Si(111), with one H on each top Si atom, then modified (added HCl: 1.7 per nm²), recoil ejection of Cl from the surface, kick along the outward normal to the Cl atom, which has 1 Cl-Si bond to the surface and lies 0.26 Å below the highest atom, 1.15 nm² cell at 0 K, one trajectory after a recoil of 4.911 eV
functional: r²SCAN molecular dynamics
perpendicular kinetic energy E$_{⊥}$ of Cl at 10.28 fs: 3.95 eV
perpendicular kinetic energy E$_{⊥}$ of Cl at 22.83 fs: 2.63 eV
perpendicular kinetic energy E$_{⊥}$ of Cl at 38.23 fs: 1.60 eV
perpendicular kinetic energy E$_{⊥}$ of Cl at 55.83 fs: 0.97 eV
perpendicular kinetic energy E$_{⊥}$ of Cl at 80.03 fs: 0.66 eV